Simulation summary

formula & space group & case & functional & remark & result \\
\hline
Fe$_6$CSi$_2$ & P$\bar{6}$2m, no. 189 & As incorporated on the Si sublattice (AsSi), 1 in every 6 substituted & HSE06 hybrid DFT & doubtful: the cells may be in different spin or electronic states, so their differences needn't come from the stated change & electronic DOS in a window of about ±0.4 eV centered on the Fermi energy 0.303 states/eV per atom; spin polarisation in the vicinity of the Fermi level 3.35 %; total magnetic moment per cell 47.03 Bohr magnetons; maximum local spin moment 2.902 Bohr magnetons \\
La2NiCuSi4 & C2 & - & HSE06 hybrid DFT & - & electronic DOS in a window of about ±0.4 eV centered on the Fermi energy 0.236 states/eV per atom \\
CuCoNiS4 & Imma & neutral Ni-on-S antisite (next to 1 Co, 1 Cu and 2 Ni), 28-atom cell & HSE06 hybrid DFT & - & electronic DOS in a window of about ±0.4 eV centered on the Fermi energy 0.086 states/eV per atom \\
Pd$_5$CuIn$_2$ & Pbam, no. 55 & neutral N interstitial (N$_{\mathrm{i}}$), simulation box of 32 atoms & HSE06 hybrid DFT & - & electronic DOS in a window of about ±0.4 eV centered on the Fermi energy 0.248 states/eV per atom \\
AgIn$_{12}$Bi$_6$ & R$\bar{3}$, no. 148 & - & HSE06 hybrid DFT & - & electronic DOS in a window of about ±0.4 eV centered on the Fermi energy 0.430 states/eV per atom \\
ordered Ta$_{0.5}$Nb$_{0.5}$W & P4/mmm, no. 123 & Zr incorporated on the Nb sublattice (ZrNb), 1 in every 8 substituted & HSE06 hybrid DFT & - & electronic DOS in a window of about ±0.4 eV centered on the Fermi energy 0.704 states/eV per atom \\
Sr$_3$In$_7$Ga$_4$ & P$\bar{1}$, no. 2 & neutral Sr-on-In antisite defect (SrIn) (5-fold site), simulation box of 28 atoms & optB88-vdW & - & electronic DOS in a window of about ±0.4 eV centered on the Fermi energy 0.384 states/eV per atom \\
ordered Hf$_{1.5}$Zr$_{0.5}$Mn & P4/mmm, no. 123 & - & HISS & - & electronic DOS in a window of about ±0.4 eV centered on the Fermi energy 0.588 states/eV per atom \\
Ta$_3$W$_3$Mo & Cm, no. 8 & - & DFT-LDA & - & electronic DOS in a window of about ±0.4 eV centered on the Fermi energy 0.631 states/eV per atom \\
Pd2B & Pnnm & - & WC & - & electronic DOS in a window of about ±0.4 eV centered on the Fermi energy 0.269 states/eV per atom \\
Ti$_5$NbCN$_5$ & P3m1, no. 156 & - & r2SCAN+SOC & - & electronic DOS in a window of about ±0.4 eV centered on the Fermi energy 0.370 states/eV per atom \\
Zr$_3$Pd$_2$In & P4/mmm, no. 123 & Cd incorporated on the In sublattice (CdIn), 1 in every 4 substituted & DFT (PBEsol) & - & electronic DOS in a window of about ±0.4 eV centered on the Fermi energy 0.923 states/eV per atom \\
Sc$_2$IrAg & P4/mmm, no. 123 & In incorporated on the Ir sublattice (InIr), 1 in every 8 substituted & HISS & - & electronic DOS in a window of about ±0.4 eV centered on the Fermi energy 0.429 states/eV per atom \\
CuRu$_{11}$Ir$_{15}$Co$_9$ & P31m, no. 157 & - & r2SCAN+rVV10 & - & electronic DOS in a window of about ±0.4 eV centered on the Fermi energy 0.961 states/eV per atom; spin polarisation in the vicinity of the Fermi level -1.56 %; maximum local spin moment 1.960 Bohr magnetons \\
D019 WCo3 & P63/mmc & - & r2SCAN+rVV10 & - & electronic DOS in a window of about ±0.4 eV centered on the Fermi energy 0.598 states/eV per atom; spin polarisation in the vicinity of the Fermi level -1.38 %; maximum local spin moment 0.746 Bohr magnetons \\
Nb$_2$NiSi$_2$ & Immm, no. 71 & - & DFT-LDA & - & electronic DOS in a window of about ±0.4 eV centered on the Fermi energy 0.356 states/eV per atom \\
Ti$_6$Pb$_2$O & P$\bar{3}$m1, no. 164 & In incorporated on the Pb sublattice (InPb), 1 in every 6 substituted & TM & - & electronic DOS in a window of about ±0.4 eV centered on the Fermi energy 1.014 states/eV per atom \\
Y$_2$Ir$_3$PdGa$_4$ & C222, no. 21 & Ru incorporated on the Ir sublattice (RuIr) (4-fold site), 1 in every 9 substituted & HISS & - & electronic DOS in a window of about ±0.4 eV centered on the Fermi energy 0.386 states/eV per atom \\
W4Mo3C7 & P-6m2 & - & OFR2 & - & electronic DOS in a window of about ±0.4 eV centered on the Fermi energy 0.193 states/eV per atom \\
A15 V$_3$Ir & Pm$\bar{3}$n, no. 223 & Sb incorporated on the vanadium sublattice (Sb$_{\mathrm{V}}$), 1 in every 24 substituted & OFR2 & - & electronic DOS in a window of about ±0.4 eV centered on the Fermi energy 0.800 states/eV per atom \\
bcc Cr & - & substitutional Be (BeCr), 1 in every 32 substituted & v2-sregTM & - & electronic DOS in a window of about ±0.4 eV centered on the Fermi energy 0.694 states/eV per atom \\
La$_2$Zn$_5$Al$_3$ & P$\bar{4}$m2, no. 115 & neutral He interstitial (He$_{\mathrm{i}}$), simulation box of 30 atoms & HSE06 hybrid DFT & - & electronic DOS in a window of about ±0.4 eV centered on the Fermi energy 0.306 states/eV per atom \\
Ti$_5$B$_6$ & Cmmm, no. 65 & Mo incorporated on the Ti sublattice (MoTi) (site 3 of 3), 1 in every 20 substituted & r2SCAN+SOC & doubtful: the average over energy may be far from the value at the Fermi level itself, and can even change the other way & electronic DOS in a window of about ±0.4 eV centered on the Fermi energy 0.397 states/eV per atom \\
Sr$_2$TaNb$_4$O$_9$ & P4/mmm, no. 123 & C incorporated on the O sublattice (CO) (next to 2 Ta), 1 in every 18 substituted & DFT (PBEsol) & - & electronic DOS in a window of about ±0.4 eV centered on the Fermi energy 0.205 states/eV per atom \\
Ti$_5$TaSb$_2$ & P$\bar{4}$m2, no. 115 & - & DFT-LDA & - & electronic DOS in a window of about ±0.4 eV centered on the Fermi energy 1.397 states/eV per atom \\
Pt$_2$PdSi$_4$ & R$\bar{3}$m, no. 166 & - & HSE06 hybrid DFT & - & electronic DOS in a window of about ±0.4 eV centered on the Fermi energy 0.250 states/eV per atom \\
La$_5$Cu$_2$Bi & I4/mcm, no. 140 & Pb incorporated on the Bi sublattice (PbBi), 1 in every 4 substituted & DFT (PBEsol) & - & electronic DOS in a window of about ±0.4 eV centered on the Fermi energy 1.273 states/eV per atom \\
Mg$_2$RhIn$_3$ & Pmma, no. 51 & neutral Mg-on-Rh antisite defect (MgRh), simulation box of 24 atoms & DFT (PBEsol) & - & electronic DOS in a window of about ±0.4 eV centered on the Fermi energy 0.317 states/eV per atom \\
TaNb$_{14}$Sn & P4/mmm, no. 123 & neutral Nb monovacancy (VNb) (site 1 of 5), simulation box of 32 atoms & HSEsol & - & electronic DOS in a window of about ±0.4 eV centered on the Fermi energy 0.905 states/eV per atom \\
Hf$_3$S$_4$Te$_2$ & P3m1, no. 156 & neutral Hf monovacancy (VHf) (site 1 of 3), simulation box of 36 atoms & HSE06+D3(BJ) & doubtful: the cell, or its vacuum, may be too small for this result & electronic DOS in a window of about ±0.4 eV centered on the Fermi energy 0.095 states/eV per atom \\
CaNiN & P4$_2$/mmc, no. 131 & Pd incorporated on the Ni sublattice (PdNi), 12.5% Pd substitution & DFT (PBEsol) & - & electronic DOS in a window of about ±0.4 eV centered on the Fermi energy 0.473 states/eV per atom \\
Sc4HfN4 & R-3m & neutral Hf vacancy, 36-atom cell & HSE06 hybrid DFT & - & electronic DOS in a window of about ±0.4 eV centered on the Fermi energy 0.254 states/eV per atom \\